r2SCAN meta-GGA run on rhombohedral BiSn3LiTe5 [R3m], (11-20)-oriented surface, film thickness 4.4 Å finished: surface formation energy = 0.2 J m⁻²
DFT-LDA run on Fe2PtAl3 [P4/mmm], (110) surface, 8.2 Å film (remark: doubtful: it includes the strain energy of another functional's geometry) finished: surface formation energy = 2.3 J m⁻²
MACE-MPA-0 (machine-learned potential) run on tetragonal Ni5Pt [P4/mmm], (110)-oriented surface, film thickness 3.6 Å finished: surface formation energy = 2.0 J m⁻²
DFT (PBEsol) run on hexagonal InPdBa [P-62m], (10-10)-oriented surface, film thickness 6.7 Å finished: surface formation energy = 0.7 J m⁻²
DFT-LDA run on MgAg2GeS4 [I-4], (100) surface, 5.6 Å film (remark: doubtful: it includes the strain energy of another functional's geometry) finished: surface formation energy = 0.5 J m⁻²
r²SCAN+D3(BJ)-ATM run on monoclinic Cu9ScCa2 [C2/m], (100)-oriented surface, film thickness 4.1 Å finished: surface formation energy = 1.3 J m⁻²
DFT-LDA run on TiVW [P4/nmm], (100) surface, 7.7 Å film (remark: doubtful: it includes the strain energy of another functional's geometry) finished: surface formation energy = 2.9 J m⁻²
HSE06 hybrid DFT run on MgPdGa [Pnma], (100) surface, 5.8 Å film (remark: doubtful: it includes the strain energy of another functional's geometry) finished: surface formation energy = 1.1 J m⁻²
HSE06 hybrid DFT run on scheelite VScO4, (001)-oriented surface, film thickness 5.3 Å finished: surface formation energy = 0.5 J m⁻²
PET-MAD-S 1.6 (machine-learned potential) run on tetragonal BiPd2Ca2 [P4/mbm], (100)-oriented surface, film thickness 3.9 Å finished: surface formation energy = 0.9 J m⁻²
LDA+U run on cubic CrNaCs2F6 [Fm-3m], (110)-oriented surface, film thickness 6.1 Å (remark: doubtful: it includes the strain energy of another functional's geometry) finished: surface formation energy = 0.6 J m⁻²
PET-OMat-S (machine-learned potential) run on tetragonal Hg3BeS4 [I-42m], (100)-oriented surface, film thickness 8.4 Å finished: surface formation energy = 0.4 J m⁻²
HSE06 hybrid DFT run on trigonal Ni2YMgSi2 [P-3m1], (11-20)-oriented surface, film thickness 4.0 Å (remark: doubtful: it includes the strain energy of another functional's geometry) finished: surface formation energy = 1.4 J m⁻²
DFT (PBEsol) run on tetragonal Au3V [P4/nmm], (101)-oriented surface, film thickness 9.1 Å finished: surface formation energy = 1.4 J m⁻²
vdW-DF3-opt1 run on tetragonal ZnNiBaAs2 [I-4m2], (100)-oriented surface, film thickness 8.2 Å (remark: doubtful: it includes the strain energy of another functional's geometry) finished: surface formation energy = 0.8 J m⁻²
DFT (PBEsol) run on monoclinic SnRhY2 [P21/m], (100)-oriented surface, film thickness 5.8 Å finished: surface formation energy = 1.1 J m⁻²
PET-OMat-S (machine-learned potential) run on monoclinic Sn2CuPdLa [P21/m], (010)-oriented surface, film thickness 6.7 Å finished: surface formation energy = 0.9 J m⁻²
DFT-LDA run on monoclinic InSb3Se6 [P21/m], (010)-oriented surface, film thickness 6.1 Å (remark: doubtful: it includes the strain energy of another functional's geometry) finished: surface formation energy = 0.6 J m⁻²
r²SCAN+SOC run on tetragonal U2N2Te [I4/mmm], (101)-oriented surface, film thickness 7.3 Å (remark: doubtful: it includes the strain energy of another functional's geometry) finished: surface formation energy = 1.1 J m⁻²
HSEsol run on K5AuI4 [I4/mmm], (110) surface, 13.9 Å film (remark: doubtful: it includes the strain energy of another functional's geometry) finished: surface formation energy = 0.1 J m⁻²
r2SCAN meta-GGA run on orthorhombic Zn2PdBa [Cmcm], (001)-oriented surface, film thickness 15.1 Å finished: surface formation energy = 0.7 J m⁻²
rigid-ion Morse (force field) run on GdCuO2 [R-3m], (11-20) surface, 3.6 Å film finished: surface formation energy = 0.7 J m⁻²
DFT (PBEsol) run on orthorhombic Ag2GeSSe2 [Cmc21], (100)-oriented surface, film thickness 6.1 Å finished: surface formation energy = 0.2 J m⁻²
MACE-MPA-0 (machine-learned potential) run on monoclinic AlGa2NAs2 [Cm], (010)-oriented surface, film thickness 3.7 Å finished: surface formation energy = 0.4 J m⁻²
MS-PBEl run on tetragonal RuHf2Ge2 [P4/mbm], (100)-oriented surface, film thickness 6.4 Å (remark: doubtful: it includes the strain energy of another functional's geometry) finished: surface formation energy = 2.0 J m⁻²
r2SCAN meta-GGA run on cubic GaCoRhFe [F-43m], (110)-oriented surface, film thickness 6.2 Å finished: surface formation energy = 2.1 J m⁻²
DFT (PBEsol) run on hexagonal Sc2CS [P63/mmc], (11-20)-oriented surface, film thickness 8.5 Å finished: surface formation energy = 1.9 J m⁻²
HSE06 hybrid DFT run on orthorhombic Ga3PtSr [Cmcm], (100)-oriented surface, film thickness 6.3 Å (remark: doubtful: it includes the strain energy of another functional's geometry) finished: surface formation energy = 1.1 J m⁻²
r²SCAN+rVV10 run on SrScCuTe3 [Cmcm], (110) surface, 4.0 Å film finished: surface formation energy = 0.7 J m⁻²
r2SCAN meta-GGA run on tetragonal SnMgNa2Se4 [I-4], (100)-oriented surface, film thickness 10.3 Å finished: surface formation energy = 0.4 J m⁻²
PBEsol+D3(BJ) run on BaSrGe2 [Pmc21], (010) surface, 18.8 Å film (remark: doubtful: it includes the strain energy of another functional's geometry) finished: surface formation energy = 1.0 J m⁻²
DFT (PBEsol) run on Hf2Se3 [C2/c], (010) surface, 22.3 Å film finished: surface formation energy = 0.7 J m⁻²